We ran DFT-PBEsol on Fe substituting for Pt in ZrPtIn5 [P4/mmm] (1 in 4) and found that its substitutional energy is 1.3 eV. When a Sb$_{Zn}$ center (site 4 of 4) in mercury zinc telluride (HgZn$_{2}$Te$_{3}$) [#6] (substitution level 1/8) is calculated with DFT (LDA) (remark: doubtful: it includes the strain energy of another functional's geometry), the substitutional energy is 2.4 eV.